4H-SiC, Ru$_{\mathrm{Si}}$ defect, 4H polytype, charge +1, spin 1/2, on the hexagonal site of Si, about C1 symmetry, nucleus: Si with 4 C at 1.87 to 1.92 Å, 3.1 Å from the atom with the most spin
functional: r2SCAN on HSE06 geometries
remark: sensitive to the k-mesh; the isotropic part lacks core polarization
isotropic ²⁹Si hyperfine coupling a: -33.7 MHz
axial ²⁹Si hyperfine coupling b (A∥ = a + 2b): -4.02 MHz

diamond cubic Si in Fd-3m, Pt on Si's site next to Sb on Si's site, charge 0, spin 1/2, about Cs symmetry, nucleus: Si with 4 Si at 2.35 to 2.37 Å, 5.94 Å from the atom with the most spin, mean of 2 alike
functional: r2SCAN on HSE06 geometries
remark: the isotropic part lacks core polarization
isotropic ²⁹Si hyperfine coupling a: -24.7 MHz
axial ²⁹Si hyperfine coupling b (A∥ = a + 2b): -2.61 MHz